First-principles data

crystal & space group & system & functional & mean atomic volume [Å^3/atom] \\
\hline
hexagonal SnTe$_{4}$V & P$\bar{6}$m2, hexagonal & - & optB86b-vdW & 28.1 \\
orthorhombic HfNSc$_{2}$ & Immm, orthorhombic & +2.4% (001) biaxial strain & HSE & 18.8 \\
AlGa2Ge & P4/mmm & - & MS-B86bl & 17.7 \\
WNbAl10 & P312 & - & SG4 & 15.6 \\
La2PtAu & P4/mmm & - & HSE & 25.7 \\
rhombohedral As$_{3}$BiGaIn$_{3}$ & R3m, rhombohedral & - & r²SCAN & 29.3 \\
Ba2LuTaO6 & Fm-3m & - & r²SCAN & 14.7 \\
tetragonal Ca$_{3}$In$_{2}$O$_{6}$ & I4/mmm, tetragonal & - & DFT-LDA & 14.1 \\